DFT results

We ran PET-OMat-S (machine-learned potential) on Cd substituting for Al in Ba2AlTaO6 [P4/mmm] (1 in 4) and found that its energy of substitution is 4.57 eV.

We ran PBE on In replacing Zr (site 1 of 2) in GeO8Zr3 [Cmmm] (1 out of 12) (remark: doubtful: it includes the strain energy of another functional's geometry) and found that its energy of substitution is 6.87 eV.

When Ta replacing Ti (site 2 of 2) in C4Ti3W [R-3m] (1 out of 12) is calculated with r²SCAN, the energy of substitution is 0.28 eV.

When Mo replacing Re in ReRu3 [P63/mmc] (1 out of 6) is calculated with r²SCAN+rVV10 (remark: doubtful: it includes the strain energy of another functional's geometry), the energy of substitution is 0.09 eV.

We ran r²SCAN on Te substituting for Sb in Al4P2AsSb [R3m] (1 in 4) and found that its energy of substitution is 0.26 eV.

We ran r²SCAN on Pd replacing Cu in AgCuGa2Se4 [I-4] (1 out of 4) and found that its energy of substitution is 0.88 eV.

We ran PBEsol on Al replacing Ni in Co2NiSi6 [P-3m1] (1 out of 4) and found that its energy of substitution is 3.13 eV.

When Ti replacing Nb in IrNbTa2 [Fm-3m] (1 out of 8) is calculated with PBEsol, the energy of substitution is 0.16 eV.